PET-OMAD-S+D3(BJ) (machine-learned potential) predicts that a (010)-oriented cadmium monoantimonide surface (space group Pbca) (12.2 Å slab) has a surface energy of 0.70 J/m2.